DFT results

| crystal | symmetry | system | functional | result |
|---|---|---|---|---|
| manganese titanate-I | - | u: 2.0, j: 0.76, double counting: following, bands: pbesol, kelvin: 600 | PBEsol+DMFT at 600 K with U = 2 eV and J = 0.76 eV, paramagnetic | energy gap from paramagnetic DMFT 2.08 eV; max. long-lived local moment m_z (DMFT, PM phase) 4.69 Bohr magnetons; maximum root-mean-square z component of the instantaneous local moment in DMFT 4.72 Bohr magnetons |
| Cu₂B₂Se₃S | C2, monoclinic | - | r2SCAN | magnetic moment per atom 0.00 Bohr magnetons per atom |
| FeBi₂ | I4/mcm, tetragonal | (100) surface plane | r2SCAN | surface energy γ 0.11 J/m2 |
| niobium diarsenide | C2/m, monoclinic | - | r2SCAN | formation energy -0.61 eV atom⁻¹ |